With rev-vdW-DF2, we obtain for LiSbS (No. 11) a volume of 23 Å³/atom. Calculations on SrLa2PbO6 (R-3) with DFT-HSE06 yield a volume of 17 Å³/atom. With PET-MAD-S 1.6 (machine-learned potential), we obtain for TiSn$_{3}$S$_{4}$Te$_{4}$ (No. 5) (+0.75% (100) biaxial strain) a volume of 28 Å³/atom. With DFT-r2SCAN, we obtain for Mo$_{2}$Ru$_{3}$ (No. 156) (uniaxially strained by +0.75% along [0001]) a volume of 14 Å³/atom.